DFT results

monoclinic ScV₂O₆ [Cm]
functional: r2SCAN+U
shear modulus: 33 GPa
Young's modulus: 80 GPa

rhombohedral K₂GeTe₃O₁₂ [R3̄m]
functional: DD-RSH-CAM with spin-orbit coupling
calculated excess of the least direct gap over the band gap by DD-RSH-CAM: 0.25 eV

rhombohedral ThTaC₂ [R3̄m], (101̄4) surface
functional: r²SCAN
work function: 2.69 eV

Ca2NiCoSi4O12 [C2]
functional: r2SCAN+U
shear modulus: 66 GPa
Young's modulus: 169 GPa

orthorhombic YF₃ [Pnma], substitutional oxygen impurity at the fluorine site
functional: r2SCAN, against HSE06's band edges
defect's classical barrier to capture: 2.46 eV
peak energy of the acceptor's emission: 4.24 eV

tetragonal Dy₅BS₄ [I4/m]
functional: r²SCAN
energy of formation: -2.00 eV/atom

monoclinic W₁₅FeB₁₆ [C2]
functional: r²SCAN
shear modulus: 204 GPa
Young's modulus: 512 GPa

rhombohedral ordered Hf₀.₅Zr₀.₅C [R3̄m], (101̄4) surface
functional: RPBE
adsorption energy of whole H2O in RPBE: -0.36 eV

tetragonal LaFeSi [P4/nmm]
functional: r²SCAN
volume: 20.7 Å³/atom

rhombohedral Ca₈Pt₆BNF₄₈ [R3̄], no spin
functional: r2SCAN0
calculated band gap: 5.97 eV

tetragonal PtSe [P4₂/mmc]
functional: r²SCAN
net moment: 0.00 μB/atom

CuAu-ordered In₀.₅Al₀.₅As [P4̄m2]
functional: HSE06
net moment: 0.00 μB/atom